Computed values

compound & symmetry & case & theory & remark & substitution energy [eV] \\
\hline
α-germanium telluride & - & point defect I$_{Te}$, 1 in every 16 substituted & MACE-MPA-0 (machine-learned potential) & - & 0.11 \\
hexagonal MgAu$_{2}$Al & P6$_{3}$/mmc & point defect Ga$_{Al}$, 1 in every 8 substituted & r²SCAN & - & 0.36 \\
monoclinic HfNbS$_{4}$ & P2/m & substitutional vanadium on the niobium site, 1 in every 4 substituted & SevenNet-0 (machine-learned potential) & doubtful: it includes the strain energy of another functional's geometry & 0.26 \\
γ-SnF2 & P41212 & In substituting for Sn, 1 in 8 & SevenNet-0 (machine-learned potential) & - & 0.55 \\
Mg2TiGeO6 & R3 & In substituting for Ti, 1 in 4 & GGA-PBEsol & - & 6.93 \\
orthorhombic CdInAlO$_{4}$ & Imma & point defect Cu$_{Cd}$, 1 in every 4 substituted & SevenNet-0 (machine-learned potential) & - & 1.56 \\
zincblende cadmium telluride & F$\bar{4}$3m & point defect Sb$_{Te}$, 1 in every 16 substituted & MACE-MPA-0 (machine-learned potential) & - & 1.04 \\
rhombohedral Al$_{6}$C$_{3}$N$_{2}$ & R$\bar{3}$m & point defect O$_{N}$, 1 in every 6 substituted & GGA-PBE & - & -1.27 \\
WVS₂Te₂ & P3m1 & Bi(Te) defect (next to 3 V), 1 in 8 & WC & doubtful: it includes the strain energy of another functional's geometry & 0.83 \\
tetragonal Pd$_{6}$ZnPb & P4/mmm & point defect Cd$_{Pb}$, 1 in every 4 substituted & GGA-PBEsol & - & 0.20 \\
cubic cobalt antimony sulfide (CoSbS) & P2$_{1}$3 & point defect Cl$_{S}$, 1 in every 8 substituted & r²SCAN & - & 1.00 \\
InGaAl₂O₆ & Cm, No. 8 & Sn_In, 1 in 4 & PET-OMat-S (machine-learned potential) & - & 0.45 \\
cubic Si$_{4}$GeC$_{3}$ & P$\bar{4}$3m & point defect P$_{Ge}$, 1 in every 4 substituted & GGA-PBEsol & doubtful: it includes the strain energy of another functional's geometry & -2.53 \\
cubic Sn$_{3}$PbSe$_{4}$ & Pm$\bar{3}$m & point defect Cu$_{Sn}$, 1 in every 12 substituted & r2SCAN+rVV10 & doubtful: it includes the strain energy of another functional's geometry & 1.28 \\
trigonal MgZnO$_{2}$ & P3m1 & point defect Al$_{Mg}$, -1.5% (0001) epitaxial strain, dopant fraction 1/9 & SevenNet-l3i5 (machine-learned potential) & - & -0.56 \\
MnFe6Co & P4/mmm & Cu substituting for Co, 1 in 4 & r²SCAN & doubtful: it includes the strain energy of another functional's geometry & 0.88 \\
Sc2GaAlO6 & R3 & Sn substituting for Al, 1 in 4 & GGA-PBE & doubtful: it includes the strain energy of another functional's geometry & 6.07 \\
Ga5AlAs6 & R3 & S substituting for As (site 3 of 4), 1 in 12 & PET-OMat-S (machine-learned potential) & - & -0.12 \\
3C-silver & - & point defect Pt$_{Ag}$, 1 in every 27 substituted & GGA-PBE & - & -0.20 \\
trigonal CdZn$_{2}$O$_{3}$ & P3m1 & point defect In$_{Zn}$ (site 1 of 2), 1 in every 8 substituted & GGA-PBE & - & -0.02 \\
MnBi$_{2}$Te$_{4}$ & - & point defect Al$_{Mn}$ in a sheet, 1 in every 4 substituted & LDA & doubtful: it includes the strain energy of another functional's geometry & -1.20 \\
trigonal CdHg$_{2}$Te$_{3}$ & P3m1 & point defect Sb$_{Te}$ (next to 1 Cd and 3 Hg), 1 in every 12 substituted & r²SCAN & - & 1.08 \\
LaB6 & Pm-3m & Zr substituting for La, 1 in 4 & AM05 & doubtful: it includes the strain energy of another functional's geometry & 3.14 \\
hexagonal Cu$_{3}$Sn & P6$_{3}$/mmc & point defect Bi$_{Sn}$, 1 in every 6 substituted & LDA & doubtful: it includes the strain energy of another functional's geometry & 1.00 \\